Calculated properties

melt-quenched amorphous Ge₂₄S₃₂Te₄₄ / r2SCAN+rVV10 (remark: a learned potential made the glass; the alloy has partly unmixed) / harmonic specific heat at 500 K: 0.290 J g⁻¹ K⁻¹ / harmonic specific heat at 600 K: 0.292 J g⁻¹ K⁻¹
melt-quenched amorphous In₀.₃₅Mg₀.₂₉Sn₀.₂₃Hf₀.₁₃O₁.₅₃₅ / r2SCAN+rVV10 (remark: a learned potential made the glass) / harmonic specific heat at 100 K: 0.162 J g⁻¹ K⁻¹ / harmonic specific heat at 150 K: 0.246 J g⁻¹ K⁻¹ / harmonic specific heat at 200 K: 0.313 J g⁻¹ K⁻¹ / harmonic specific heat at 250 K: 0.362 J g⁻¹ K⁻¹ / harmonic specific heat at 300 K: 0.397 J g⁻¹ K⁻¹ / harmonic specific heat at 400 K: 0.441 J g⁻¹ K⁻¹
a-La₅₀Ni₄₄P₆ / r²SCAN (remark: a learned potential made the glass) / harmonic specific heat at 100 K: 0.209 J g⁻¹ K⁻¹ / harmonic specific heat at 150 K: 0.232 J g⁻¹ K⁻¹ / harmonic specific heat at 200 K: 0.242 J g⁻¹ K⁻¹ / harmonic specific heat at 250 K: 0.247 J g⁻¹ K⁻¹ / harmonic specific heat at 300 K: 0.250 J g⁻¹ K⁻¹ / harmonic specific heat at 400 K: 0.253 J g⁻¹ K⁻¹
melt-quenched amorphous In₀.₈₅Ge₀.₁₅O₁.₅₇₅ / r2SCAN+rVV10 (remark: a learned potential made the glass) / harmonic specific heat at 500 K: 0.434 J g⁻¹ K⁻¹ / harmonic specific heat at 600 K: 0.447 J g⁻¹ K⁻¹
melt-quenched amorphous Zn₀.₅In₀.₃₉Sn₀.₁₁O₁.₃₀₅ / r2SCAN+rVV10 (remark: a learned potential made the glass) / harmonic specific heat at 100 K: 0.193 J g⁻¹ K⁻¹ / harmonic specific heat at 150 K: 0.275 J g⁻¹ K⁻¹ / harmonic specific heat at 200 K: 0.337 J g⁻¹ K⁻¹ / harmonic specific heat at 250 K: 0.381 J g⁻¹ K⁻¹ / harmonic specific heat at 300 K: 0.412 J g⁻¹ K⁻¹ / harmonic specific heat at 400 K: 0.451 J g⁻¹ K⁻¹
a-Co₅₅Hf₁₀Nb₂₀Si₁₅ / r²SCAN (remark: a learned potential made the glass) / harmonic specific heat at 500 K: 0.330 J g⁻¹ K⁻¹ / harmonic specific heat at 600 K: 0.333 J g⁻¹ K⁻¹
amorphous In50Hf26Zr24 oxide / r2SCAN+rVV10 (remark: a learned potential made the glass) / harmonic specific heat at 100 K: 0.151 J g⁻¹ K⁻¹ / harmonic specific heat at 150 K: 0.223 J g⁻¹ K⁻¹ / harmonic specific heat at 200 K: 0.279 J g⁻¹ K⁻¹ / harmonic specific heat at 250 K: 0.319 J g⁻¹ K⁻¹ / harmonic specific heat at 300 K: 0.348 J g⁻¹ K⁻¹ / harmonic specific heat at 400 K: 0.384 J g⁻¹ K⁻¹
a-B₂₆Fe₅₈Mo₅Zr₁₁ / r²SCAN (remark: a learned potential made the glass) / harmonic specific heat at 500 K: 0.466 J g⁻¹ K⁻¹ / harmonic specific heat at 600 K: 0.476 J g⁻¹ K⁻¹
melt-quenched amorphous C–H (67 at.% C and 33 at.% H, 2.518 g/cm3) / r2SCAN+rVV10 (remark: a learned potential made the glass; the glass is under strong stress) / harmonic specific heat at 500 K: 1.46 J g⁻¹ K⁻¹ / harmonic specific heat at 600 K: 1.71 J g⁻¹ K⁻¹
melt-quenched amorphous In₀.₅₇Ga₀.₄₃O₁.₅ / r2SCAN+rVV10 (remark: a learned potential made the glass) / harmonic specific heat at 100 K: 0.178 J g⁻¹ K⁻¹ / harmonic specific heat at 150 K: 0.260 J g⁻¹ K⁻¹ / harmonic specific heat at 200 K: 0.323 J g⁻¹ K⁻¹ / harmonic specific heat at 250 K: 0.369 J g⁻¹ K⁻¹ / harmonic specific heat at 300 K: 0.403 J g⁻¹ K⁻¹ / harmonic specific heat at 400 K: 0.446 J g⁻¹ K⁻¹
melt-quenched amorphous Al₀.₅₆B₀.₂₂Y₀.₂₂O₁.₅ / r2SCAN+rVV10 (remark: a learned potential made the glass) / harmonic specific heat at 100 K: 0.224 J g⁻¹ K⁻¹ / harmonic specific heat at 150 K: 0.365 J g⁻¹ K⁻¹ / harmonic specific heat at 200 K: 0.484 J g⁻¹ K⁻¹ / harmonic specific heat at 250 K: 0.581 J g⁻¹ K⁻¹ / harmonic specific heat at 300 K: 0.658 J g⁻¹ K⁻¹ / harmonic specific heat at 400 K: 0.767 J g⁻¹ K⁻¹
amorphous Si48Y36Al16 oxide / r2SCAN+rVV10 (remark: a learned potential made the glass) / harmonic specific heat at 500 K: 0.733 J g⁻¹ K⁻¹ / harmonic specific heat at 600 K: 0.771 J g⁻¹ K⁻¹